First-principles data

When a Cl atom (bonded to Si, and to Ta of the surface; Cl-Si 2.50 Å, Cl-surface Ta 2.52 Å; one of 3 alike) of intact adsorbed Si2Cl6 on clean cubic TaN(100) in a distorted geometry (coverage 0.65 per nm²) is calculated with PBEsol ΔSCF on r2SCAN+rVV10 geometries (remark: not checked against measurements; the thin slab distorts; the surface is metastable, as it has a lower form; partly dissociated, with a bond stretched by over 18%; the slab is probably too thin, so it may be 0.4 eV off), the Cl 2p3/2 binding energy shift relative to Cl bonded to Si in gas-phase Si2Cl6 (work function of the adsorbate-free surface added) is -3.89 eV.
We ran HSE06 ΔSCF on r2SCAN geometries on an O atom (neighbours Ga at 1.85 Å (which has 4 O), Ga at 1.88 Å (5 O), In at 2.21 Å (5 O); 3.9 Å from the defect) at an O vacancy (charge +2; the missing O was bonded to 2 In and 1 Ga; nearest metals In at 2.1 Å, In at 2.7 Å, Ga at 3.0 Å, Ga at 3.0 Å and Ga at 3.2 Å) in amorphous In-Ga-O with In:Ga = 1:1 (remark: not checked against measurements; a learned potential made the glass; includes a lasting rearrangement of the glass; without the cell's charged background, about 0.2 eV higher per unit of positive charge) and found that its O 1s XPS binding energy shift vs. the mean over O atoms in the defect-free film is -0.03 eV.
When an In atom (bonded to 4 O and 1 H; to 5 O without the defect; 1.85 Å from the defect) at interstitial H (charge -1; as H on metal; nearest metals Zn at 1.7 Å, In at 1.9 Å, Zn at 2.8 Å, Zn at 3.0 Å and Zn at 3.4 Å) in amorphous In-Zn-O with In:Zn = 2:1 is calculated with DFT (r2SCAN) (remark: not checked against measurements; a learned potential made the glass; usually not the lowest form at this charge; includes a lasting rearrangement of the glass; without the cell's charged background, about 0.2 eV higher per unit of positive charge; with the core hole its sign may differ), the In 1s XPS binding energy shift (initial-state approximation) referenced to the mean of all In sites in the defect-free film is 0.37 eV and the In 1s binding energy shift without final-state effects, relative to the same atom in the absence of the defect is 0.28 eV.
We ran hybrid DFT (HSE06) on Ga on Si's site near the interface of amorphous SiO2 on amorphous InGaZnO4 (model 2) (2.8 Å into the amorphous SiO2 from interface 1, at a site bonded to 4 O) (remark: one site in one model; involves a charge at which the stack's own anions bond to each other; this method missed its lab check) and found that its +1/-1 trap level above the valence band edge of amorphous InGaZnO4 is 0.72 eV, its conduction band minimum of amorphous InGaZnO4 minus the (+1/-1) charge transition level is 1.90 eV, its +1/-1 trap level above the valence band edge of amorphous SiO2 is 2.04 eV and its conduction band minimum of amorphous SiO2 minus the (+1/-1) charge transition level is 5.43 eV.
When the (100) surface plane of Cu-Sn compound Cu3Sn [Pmmn, No. 59] (D0a structure, axes b < c < a, 16.4 Å slab, with a stepped cut in a cell of 4.28 × 9.56 Å, for the Cu atom 0.01 Å below the outermost atom) is calculated with DFT (r2SCAN), the q_Bader is -0.10 e and the shortest Cu-Cu interatomic distance is 2.408 Å.
We ran rev-vdW-DF2 on the reaction Mo(HN(CH3)2)(N(CH3)2)3N* → Mo(N(CH3)2)3N* + HN(CH3)2* on Mo/N-terminated β-Mo2N(001) (remark: this method missed its lab check; only an estimate, as no saddle converged) and found that its activation energy from the adsorbed reactant is 0.94 eV.
We ran PBEsol ΔSCF on r2SCAN+rVV10 geometries on a C atom (in C2H5O; bonded to 3 H and C) of reacted EtOH (split into C2H5O (on C) and H (on C)) on bare diamond(100), with symmetric dimers (2×1) (coverage 0.99 per nm²) (remark: other products may be lower) and found that its C 1s BE (vs. E_vac of the adsorbate-free surface, one-point calibration to experiment) is 290.38 eV and its ΔBE(C 1s) vs. the substrate peak is -0.68 eV.
We ran RPBE//rev-vdW-DF2 on CH3OH adsorbed on Ir(111) precovered with 1.9 acac per nm² (1.61 nm² cell, acac: acetylacetonate) (remark: the same calculation in rev-vdW-DF2 missed its lab check on clean surfaces; the clean surface's cell may differ in width) and found that its coverage-induced change in adsorption energy from the clean surface (positive if weaker) is 0.14 eV.